Computed values

r2SCAN+rVV10 run on bare ruthenium(0001), reaction Ru(chd)(CO)3 → C9H7O3Ru* + H* (by C-H scission; Ru(chd)(CO)3 = tricarbonyl(1,3-cyclohexadiene)ruthenium) at a full inhibitor layer of pyridine (bound by pyridine → pyridine*; 2.5 per nm²), 1.57 nm² cell (remark: the inhibitors move aside, over an unknown barrier) finished: reacting C-H distance at the transition state = 1.95 Å, reacting H-Ru distance at the transition state = 1.81 Å, reacting C-Ru distance at the transition state = 3.75 Å
r2SCAN+rVV10 run on bare tungsten(110), reaction HfCp2Cl2 → C10H9Cl2Hf* + H* (by C-H scission; HfCp2Cl2 = dichlorobis(cyclopentadienyl)hafnium) at a full inhibitor layer of aniline (bound by aniline → C6H6N* + ½ H2; 2.0 per nm²), 1.48 nm² cell finished: reacting C-H distance at the transition state = 1.37 Å, reacting H-W distance at the transition state = 2.44 Å, reacting C-W distance at the transition state = 2.33 Å